First-principles data

- interfacial diffusion of C at the Cu(111)/Ru(0001) coincidence interface, 13:12 surface unit cells, twist angle 16.1°, in-plane strain in Ru of -2.7% and -2.7%: DFT-r2SCAN (remark: this method missed its lab check; an idealized interface) migration activation energy Em of the C interstitial along [-101] 1.08 eV, migration activation energy Em of the C interstitial along [1-21] 1.08 eV
- C diffusion along the Σ7 (111) twist grain boundary in fcc Cu: DFT-PBEsol (remark: the same calculation in r2SCAN missed its lab check) migration activation energy Em of the C interstitial along [3-2-1] 0.79 eV, migration activation energy Em of the C interstitial along [14-5] 0.79 eV
- migration of C atoms through the bulk iridium lattice: rev-vdW-DF2 (remark: the same calculation in r2SCAN missed its lab check) migration energy of the C interstitial 1.57 eV
- diffusion of C along the Ir(111)–TaN(0001) coincidence boundary, with Ta-terminated WC-type TaN, 16:13 surface unit cells, twist angle 13.9°, in-plane strain in TaN of 2.7% and 2.7%: DFT-r2SCAN (remark: this method missed its lab check; an idealized interface) migration activation energy Em of the C interstitial along [-101] 2.75 eV, migration activation energy Em of the C interstitial along [1-21] 2.75 eV